Simulation summary

* Cs2PbSnCl6 (space group P4/mmm), +1.8% shear strain between [110] and [001]: PET-MAD-S 1.6 (machine-learned potential) strain energy per atom 0.209 meV atom⁻¹, shear stress component 0.103 GPa
* ordered Hf$_{0.5}$Zr$_{0.5}$Se$_{2}$, 2D form, uniaxial strain of +3% parallel to the shortest primitive vector, no Poisson relaxation: PET-MAD-S 1.6 (machine-learned potential) strain energy per atom 7.365 meV atom⁻¹, uniaxial membrane stress (negative in compression) 1.864 N/m